Calculated properties

At the r²SCAN level, the Si vacancy at the Si core of the Frank partial of vacancy type in SiC in P63mc (4H polytype, Burgers vector 1/4[0001], line along ⟨11-20⟩, fault plane (0001), lowest core structure found, one defect per 12.3 Å of line) (remark: not checked against measurements; a neighbour fills the vacancy at the core or in the bulk) shows a charge transition level ε(+2/+1) at the dislocation core, relative to the bulk VBM of 0.81 eV, a charge transition level ε(+1/0) at the dislocation core, relative to the bulk VBM of 1.31 eV, a charge transition level ε(0/-1) at the dislocation core, relative to the bulk VBM of 1.55 eV, a bulk defect level (+2/+1) above E_v of 0.93 eV, a bulk defect level (+1/-1) above E_v of 1.42 eV and a bulk defect level (-1/-2) above E_v of 2.01 eV.